Simulation summary

Compound & Functional & Remark & Result \\
\hline
P42/nmc Nb4O5(100) on P213 RuSi(110) & r²SCAN+rVV10 & - & shortest nearest-neighbor distance across the interface 1.67 Å; potential step due to the interface dipole -0.976 eV \\
perovskite lanthanum tungsten nitride & r2SCAN & - & shear elastic modulus 57 GPa; Young's modulus (Y) 155 GPa \\
Im-3m W(111) on P63/mmc Co(0001) & r²SCAN+rVV10 & - & W_sep 4.35 J m-2; shortest nearest-neighbor distance across the interface 2.46 Å; Φ(W) − Φ(Co) -0.764 eV \\
film of amorphous Al₀.₈Zn₀.₂O₁.₄ on GaN & r²SCAN with hybrid band edges & a learned potential made the glass; this method failed a lab check: barrier for electrons & ΔE_c (Al₀.₈Zn₀.₂O₁.₄ relative to GaN) 1.96 eV \\
P4/mmm BaNb4O6(001) on R-3m CuGaO2(01-12) & r²SCAN+rVV10 & - & shortest nearest-neighbor distance across the interface 2.10 Å; potential step due to the interface dipole -0.953 eV \\
AlN(11-20) with an In(001) overlayer & r²SCAN+rVV10 & this method failed a lab check: work of separation & W_sep 1.05 J m-2 \\
Fm-3m Pd(111) on Pmc21 AlInN2(010) [wurtzite (10-10)], fit 2 & r²SCAN+rVV10 & - & shortest nearest-neighbor distance across the interface 2.11 Å; potential step due to the interface dipole 0.634 eV \\
I41/amd Mo2N(001) on P63/mmc BN(0001) & r²SCAN+rVV10 with HSE06 band edges & this method failed a lab check: a barrier's change between two metals on one substrate & electron injection barrier 1.63 eV; hole injection barrier 3.89 eV \\